| formula | symmetry | theory | remark | result |
|---|---|---|---|---|
| MnWBr4 | No. 5 | r2SCAN+U+rVV10 | - | largest atomic moment 4.48 μB; magnetisation 0.00 T; lead of parallel spins over the best other order -290 meV per magnetic atom |
| LiF·2H2O | I-42d | r2SCAN+rVV10 | - | computed band gap 6.7 eV |
| Th3Re5Si5 | No. 38 | r2SCAN | - | magnetic moment 0.0 μB/atom |
| CaTi2O4 | No. 98 | r2SCAN | the magnetic order is undecided | largest atomic moment 0.59 μB; magnetisation 0.00 T |
| FeNbO4 | No. 12 | r2SCAN+U | - | shear modulus 61.4 GPa; Young's modulus 165 GPa |
| Na2WTcO6 | No. 14 | r2SCAN+U | - | magnetic moment 0.0 μB/atom |
| Li2YScO4 | P4122 | r2SCAN | - | formation energy -3.2 eV/atom |
| La4Mn3O12 | No. 87 | PBEsol | - | density 6.89 g/cm³ |
| CuMgScS3 | No. 186 | r2SCAN+rVV10 | - | formation energy -1.5 eV/atom |
| K4Cr3O6Cl7 | P-1 | r2SCAN | - | volume 33 Å³/atom |
| LaYAl2O6 | No. 11 | PBE | - | density 5.78 g/cm³; cohesive energy 6.66 eV/atom |
| EuBeSi2N4 | No. 190 | r2SCAN | - | bulk modulus 184 GPa |